Simulation summary

formula & space group & system & method & remark & result \\
\hline
amorphous In-Ga-Zn oxide (In:Ga:Zn = 1:3:2) & - & Ga atom (bonded to 5 O; 2.60 Å from the defect) at interstitial H (charge +1; as a hydroxyl; nearest metals Ga at 2.5 Å, Ga at 2.6 Å, In at 2.9 Å, In at 3.3 Å and Zn at 3.5 Å) & LAK on r2SCAN geometries & such values missed their lab check; a learned potential made the glass & ⁷¹Ga C_Q 16.5 MHz \\
gas-phase reaction Ti(NMe2)3(Me-amd) → Ti(NMe2)3 + Me-amd & - & Me-amd: N,N'-dimethylacetamidinato & a collision-limit estimate on r2SCAN-D4//PBE0-D3(BJ) & not checked against measurements & log10(k∞,max/s⁻¹) at 200 °C -20.5; log10(k∞,max/s⁻¹) at 300 °C -13.4; log10(k∞,max/s⁻¹) at 400 °C -8.4 \\
single Ba impurity in OSG (SiCOH) with a CH3/Si ratio of 1 & - & in charge state +2, mean value across supercells & r2SCAN & the glass is a bond-switching model & QTAIM charge of Ba at the start of migration 1.70 e; total magnetic moment in the initial state of migration 0 μ_B; d_min(Ba–X), X = any atom, migration initial state 2.69 angstrom; strain energy of the glass in the initial state of migration 1.43 eV \\
H_i in a-In-Ga-Zn-O (In:Ga:Zn = 5:1:6) & - & N = 162 atoms, sample 7, EF − E_CBM = 0, with respect to ½H2 & r2SCAN & a learned potential made the glass; not checked against measurements & min. E_f over sites (charge state +1) -1.47 eV; minimum E_form over sites (q = -1, non-hydride structures omitted at q = -1) 0.94 eV \\
gaseous V(O)H & - & name: hydridooxovanadium & binary-encounter-Bethe (BEB) theory on Hartree-Fock orbitals with an ωB97M-V threshold & not checked against measurements; Hartree-Fock's electronic state may differ from DFT's & electron-impact total ionization cross section (TICS) at 10 eV 0.143 Å²; electron-impact total ionization cross section (TICS) at 12 eV 0.450 Å²; electron-impact total ionization cross section (TICS) at 15 eV 1.22 Å²; electron-impact total ionization cross section (TICS) at 20 eV 2.52 Å²; electron-impact total ionization cross section (TICS) at 30 eV 4.09 Å²; electron-impact total ionization cross section (TICS) at 50 eV 5.30 Å² \\
bare Ru(0001) facet & - & reaction SiCl4 → SiCl3* + Cl* (dissociative adsorption), surface cell area 1.01 nm² & RPBE//r2SCAN+rVV10 & r2SCAN+rVV10 missed its lab check on barriers & barrier height referenced to the adsorbed state 0.35 eV; apparent activation energy (TS relative to the separated reactants) 1.15 eV; overall barrier height, largest energy difference between any state and a later, higher one 1.15 eV \\
YNiAl4 & #63 & r2SCAN cell and atomic positions, with b > c > a & PBEsol & - & resistivity–mean free path product for transport along a, constant-λ approximation 12.3 ×10⁻¹⁶ Ω m²; ρλ along the b axis at constant λ 32.4 ×10⁻¹⁶ Ω m²; resistivity–mean free path product for transport along c, constant-λ approximation 15.0 ×10⁻¹⁶ Ω m²; constant-mean-free-path ρλ (harmonic mean over the three principal axes) 16.8 ×10⁻¹⁶ Ω m² \\
P21/c-phase Hf0.5Zr0.5O2 with 6.25% of the cation sites taken by V and 3.12% of the anion sites taken by N & - & cell and ions relaxed to zero stress, single Hf15Zr15V2O62N2 SQS cell & LDA & - & orientationally averaged static dielectric constant, clamped cell 19.4; lowest principal static dielectric constant at constant strain 16.3; intermediate principal static κ at fixed strain 20.8; maximum principal static dielectric constant, strain-clamped 21.1 \\
gas-phase dissociative attachment (e + BrNO → O + NBr⁻, anion made up of weakly associated fragments) & - & - & r2SCAN-D4//ωB97X-D3(BJ) & not checked against measurements & thermodynamic energy threshold E_thr at 0 K 4.41 eV \\
amorphous In-Zn oxide (In:Zn = 1:5) & - & O atom (of those within 4 Å) whose 1s level changes most at interstitial H (charge -1) & HSE06 ΔSCF on r2SCAN geometries & not checked against measurements; a learned potential made the glass; without the cell's charged background, about 0.2 eV higher per unit of positive charge; most sites probably have a lower form & site-averaged O 1s CLS (8 sites, site BE minus mean O BE in the defect-free film) -0.15 eV; lowest O 1s core-level shift among 8 sites, relative to the mean O 1s binding energy of the defect-free film -0.50 eV; XPS binding-energy shift of O 1s from the oxygen average in the defect-free film (highest value among 8 sites) 0.41 eV \\
R3m InGaZnO4 with 11.1% of the In atoms replaced by Zr (1.4×10²¹ cm⁻³) & - & ordered uncharged dopants in a crystal with separate gallium and zinc layers, r2SCAN-optimized lattice of the undoped material, spin-orbit effects ignored & HSE06 on r2SCAN geometries & not checked against measurements & band velocity renormalization v/v_undoped at the Fermi surface (corrected for Brillouin-zone folding) 1; band-unfolding weight on the Fermi surface 96 %; zirconium admixture in the band at the Fermi energy 1.0 %; fraction of the band on the replaced host atom prior to doping, at the Fermi surface 2.9 % \\
hydroxylated monoclinic ZrO2 (-111) facet with 4.5 μ-OH groups per nm² & - & O atom (in C5H6OZr; bonded to H and Zr, and to Zr of the surface) of the adsorbed product of the step (O)2Zr(C5H5)(NMe2)* + H2O → (O)2Zr(C5H5)(OH)* + HNMe2 (earlier: ZrCp(NMe2)3 binds at O-H and loses NMe2 as HNMe2, then the grafted group loses NMe2 as HNMe2 to another O-H), adsorbate coverage of 0.75 per nm² & r2SCAN on r2SCAN+rVV10 geometries & the product may have lower forms & O Bader charge (ground state) -1.32 e; Bader charge of O with the core hole (hole charge included) -0.84 e; Bader electron gain ΔN of the adsorbate in response to core ionization (overestimates the transferred charge) 0.25 \\
an isolated pair of neutral N and Ar atoms & - & lowest electronic state found, relative to the separate atoms & scalar-relativistic r2SCAN & not checked against measurements & interatomic potential energy U(r) at r = 2.4 Å 0.375 eV; interatomic potential energy U(r) at r = 2.6 Å 0.172 eV; interatomic potential energy U(r) at r = 2.8 Å 0.072 eV; interatomic potential energy U(r) at r = 3 Å 0.026 eV \\
a single W adatom at a B step (with a triangular microfacet) of Pt(111) & - & - & RPBE & the adatom is metastable, as it's lower once it enters or rearranges the surface & E_step − E_terrace (adatom at the lower step edge) -1.096 eV \\
BaIr2Si2 & #14 & r²SCAN geometry, b < c < a setting & PBEsol & - & ⟨vF⟩ 3.70 ×10⁵ m/s \\
SiOCH, modeled as methylated amorphous SiO2 with 2.8 Si-CH3 and 1.4 OH per nm² & - & reaction Si(nBu)(OH)3 → C4H11O3Si* + H* (by O-H scission, opening one of the surface's Si-O bonds; Si(nBu)(OH)3 = butyltrihydroxysilane), surface cell area 1.45 nm², p = 10 Pa & transition-state theory on rev-vdW-DF2//r2SCAN+rVV10 & this method missed its lab check on sticking probabilities; one patch of a glass that a learned potential made; the product can fall back, so it assumes a further step that takes 1 s; the slab may have a lower form & log10 of the net rate per site in s⁻¹ at 150 °C, ignoring competing reactions -2.7; log10 of the net rate per site in s⁻¹ at 250 °C, ignoring competing reactions -4.9; log10 of the net rate per site in s⁻¹ at 350 °C, ignoring competing reactions -6.6; log10 of the net rate per site in s⁻¹ at 450 °C, ignoring competing reactions -7.8 \\
diamond cubic Si & Fd-3m & Au on Si's site next to interstitial F, charge 0, spin 1, about Cs symmetry & PBEsol on HSE06 geometries & the ground state is unsure & total spin-up minus spin-down population of the Au atoms 0.22 electrons; total spin-up minus spin-down population of the F atoms 0.02 electrons; total spin-up minus spin-down population of the Si atoms 1.77 electrons \\
amorphous Al2O3 on amorphous InGaZn4O7 & - & added Al atom (bonded to 5 O at 1.78 to 2.03 Å; 2.3 Å into the amorphous InGaZn4O7 from the interface) at Al on Zn's site with added H (charge +2; 2.2 Å into the amorphous InGaZn4O7 from the interface) in a stack & r2SCAN ΔSCF on HSE06 geometries & atoms' shifts narrowly missed their lab check; one small model of the interface; includes a wider rearrangement of the stack; the frozen core made Al's shifts 12% off in test molecules; includes this model's interface dipole & Al 2p CLS vs. mean BE inside defect-free a-Al2O3 0.43 eV \\
sinoite (disilicon dinitride oxide) & - & substitutional Ti impurity at the Si site (TiSi), charge -1, spin 1/2, about C1 symmetry, nucleus: N with 2 Si at 1.67 Å and 1 Ti at 1.97 Å, 1.97 Å from the atom with the most spin & r2SCAN on HSE06 geometries & in a test radical the isotropic part was over 25% off the all-electron value & ¹⁴N isotropic hyperfine coupling constant -3.88 MHz; b(¹⁴N) in A∥ = a + 2b 0.96 MHz \\
amorphous Si3N4 with 4.3 NH2 and 4.3 NH per 100 Å² of surface & - & reaction [C4H10O3Si]H* + HfCl4 → [C4H10O3Si]HfCl3* + HCl at a full inhibitor layer of butyltrihydroxysilane (bound by Si(nBu)(OH)3 + NH2* → SiC4H11O3* + NH3; 3.4 per nm²), less one molecule per cell,, surface cell area 1.16 nm², p = 10 Pa & transition-state theory on optB88-vdW//r2SCAN+rVV10 & not checked against measurements; its edge-sharing tetrahedra may be unusually reactive; no saddle was found; one patch of a glass that a learned potential made; the products lie above the transition state; the reference layer relaxed to a lower form; the slab has a lower form; with estimated vibrations & log10 of the reactive uptake coefficient at 250 °C 0.0 \\
MoOBr2* decomposition to MoBr2* + O* over Mo/N-terminated β-Mo2N(001) & - & - & rev-vdW-DF2 & this method missed its lab check & ETS − EIS, with the adsorbed reactant as initial state 0.83 eV \\
amorphous InGaZnO4 (a-InGaZnO4) & - & O atom (bonded to 2 In, 1 Ga and 1 Zn; 3.65 Å from the defect) at an O vacancy (charge +2; the missing O was bonded to 2 In and 2 Ga; nearest metals Ga at 2.2 Å, In at 2.3 Å, Ga at 2.3 Å, In at 2.7 Å and Zn at 3.0 Å) & LAK on r2SCAN geometries & such values missed their lab check; a learned potential made the glass; includes a lasting rearrangement of the glass & electric quadrupole coupling constant C_Q of the O-17 nucleus -3.08 MHz \\
amorphous TiO2 with 4.1 OH per 100 Å² of surface & - & reaction O-[C4H12NSi]* + Ti(NMe2)4 → O-Ti(NMe2)3* + [C4H12NSi]NMe2* (Ti(NMe2)4 = tetrakis(dimethylamido)titanium) at a full inhibitor layer of bis(dimethylamino)dimethylsilane (bound by SiMe2(NMe2)2 + H* → SiC4H12N* + C2H7N; 2.0 per nm²), less one molecule per cell,, surface cell area 1.46 nm², p = 10 Pa & transition-state theory on optB88-vdW//r2SCAN+rVV10 & not checked against measurements; from a constrained structure, not a true saddle; one patch of a glass that a learned potential made; the product can fall back, so it assumes a further step that takes 1 s; the true top may be higher; with estimated vibrations & log10 of the net rate per site in s⁻¹ at 150 °C, ignoring competing reactions -11.9; log10 of the net rate per site in s⁻¹ at 250 °C, ignoring competing reactions -11.1; log10 of the net rate per site in s⁻¹ at 350 °C, ignoring competing reactions -11.0 \\
bixbyite indium(III) oxide & #206 & substitutional Cr impurity at the In site (CrIn), In site with 6 O ligands, mean bond length 2.19 Å, net spin moment 1 μB when the charge is +2 and 2 μB when it is +1 & HSE06 & such values missed their lab check & PL band width W(0 K) for electron capture by the +2 state 0.55 eV \\
gaseous ZrC8H24N4 in the saturated vapor over solid Zr2(NMe2)8 & - & C2/c molecular solid, 2 f.u. in each primitive cell, hypothetical packing borrowed from the analogous hafnium compound & rev-vdW-DF2 & this method missed its lab check on differences between like compounds; melting and decomposition are ignored; this method overstates metal-organics' vapor pressures, on average over tenfold; a very soft mode may overstate the entropy and pressure; this functional's sublimation energies depend on the pseudopotentials & vapor mole fraction yi at P_sat = 1 Torr 1 \\
gaseous NiCpF & - & name: (cyclopentadienyl)fluoronickel & r2SCAN-D4//ωB97X-D3(BJ) & not checked against measurements; the double hybrid and the other functionals disagree & adiabatic electron affinity 1.08 eV \\
hydroxylated HfO2 (monoclinic) (-111), 2.3 terminal + 2.3 bridging OH/nm^2 & - & reaction O-H* + SiH3(NSi2H6) → O-SiH3* + disilazane (first ligand exchange), surface cell area 1.31 nm² & r2SCAN+rVV10 & this method missed its lab check on barriers; other bonds change too & apparent activation energy (TS relative to the separated reactants) -0.67 eV; Ea,rev (from adsorbed products) 0.35 eV; overall reaction barrier, maximum energy rise from any state to a subsequent state, including product desorption 0.47 eV \\
amorphous mixed oxide of indium, gallium and zinc in the atomic proportions 10:1:1 & - & 6 Zn atoms, pristine, quenched model 4 & r2SCAN with semicore states & such values missed their lab check; a learned potential made the glass & mean absolute ⁶⁷Zn NQCC (C_Q) over all Zn nuclei 20.5 MHz; mean absolute value of C_Q (e²qQ/h) for ⁶⁷Zn in the 4 ZnO4 polyhedra 20.3 MHz \\
third transition state in the aqueous cleavage of the Si-C bond of Si(OH)3-C(SiH3)3 (a cluster model of SiC or SiCO) by HF2⁻ & - & 3 further explicit waters, etchant at 1 mol/L, associative path; at this point: 3 H transfers & B3LYP-D4/C-PCM & - & distance between the central Si and the leaving C 4.921 angstrom; unsigned wavenumber of the imaginary mode 928 cm⁻¹ \\
lone N ad-atom on Cu(110) & - & - & PBEsol & not checked against measurements & adsorption energy referenced to the isolated gas-phase atom (negative if bound) -4.717 eV \\
gaseous Mo(O)Et⁻ & - & triplet, anion of: ethyloxomolybdenum & ωB97X-D3(BJ) & a ground state's spin is unsure & distance between Mo and O 1.689 angstrom; distance from the molybdenum centre to a ligand carbon atom 2.145 angstrom; angle between the Mo–C and Mo–O bonds 125 degrees \\
bare TiN(100) & - & bis(ethylcyclopentadienyl)ruthenium adsorbed on a full inhibitor layer of isopropanol (bound by iPrOH → C3H7O* + ½ H2; 5.0 per nm²), 1.78 nm² cell & optB88-vdW//r2SCAN+rVV10 & not checked against measurements; its electronic state is in doubt & molecular E_ads, negative for exothermic adsorption -0.78 eV \\